In substituting for Cu (site 1 of 2) in Cu2ZnGeTe4 (space group I-4) (1 in 10) was studied in revM06 (remark: doubtful), where its calculated widest gap near the Fermi level equals 1.193 eV and its calculated gap between filled and empty levels equals 1.193 eV.
Within r2SCAN, a neutral Ge vacancy (site 3 of 3) in Ba2InGa3Ge4 (space group P-4m2) (30-atom cell, from the pure elements) is found to have a defect formation energy of 1.1 eV.
Sulfur incorporated on the phosphorus sublattice in Ga$_3$AlPAs$_3$ (space group No. 156) (sublattice concentration 1/4) was studied in PBEsol (remark: doubtful), where its net spin moment of the cell equals 0.167 μB and its largest spin moment on one atom equals 0.011 μB.
A neutral Zr vacancy in ZrNb2C3 (space group Immm) (30-atom cell, from the pure elements) was studied in r2SCAN, where its defect formation energy equals 6.0 eV.
Within AM05, platinum incorporated on the nickel sublattice in Ca$_2$Rh$_3$Ni (space group No. 166) (sublattice concentration 1/4) is found to have a density of states within about 0.4 eV of the Fermi level of 0.943 states/eV per atom.
Within PBEsol, a Co$_4$PtNi(110) slab (space group No. 25) (8.2 Å thick) is found to have a mean distance to the nearest neighbour of 2.417 Å, a distance between the film's outermost nuclei of 6.386 Å and a shortest distance between two atoms of 2.371 Å.
Co$_4$BC (space group No. 43) was studied in r2SCAN, where its density of states within about 0.4 eV of the Fermi level equals 0.995 states/eV per atom.
Molybdenum incorporated on the niobium sublattice in TiTa$_6$Nb$_2$ (space group No. 164) (sublattice concentration 1/8) was studied in HSE06, where its substitution energy equals -0.3 eV.
Within PBEsol, Co$_5$NiGa$_6$ (space group No. 65) is found to have a lattice constant a of 4.016 Å, a lattice constant b of 12.05 Å, a lattice constant c of 5.727 Å, a density of 9.244 g/cm³, a mean distance to the nearest neighbour of 2.458 Å and a shortest distance between two atoms of 2.447 Å.
BaSrTlInI$_6$ (space group No. 146) was studied in SevenNet-l3i5 (machine-learned potential), where its energy of formation equals -1.4 eV/atom.
a TaPt$_3$Ni(110) slab (space group No. 15) (8.5 Å thick) was studied in HSE06, where its calculated band gap equals 0.0 eV.
Within Stillinger-Weber (force field), Cd$_4$HgSe$_2$Te$_3$ (space group No. 160) is found to have an elastic constant C44 of 19.78 GPa, a Poisson's ratio (Hill average) of 0.297, a longitudinal speed of sound in a polycrystal of 3.460 km/s, a transverse speed of sound in a polycrystal of 1.859 km/s and an elastic Debye temperature of 196.0 K.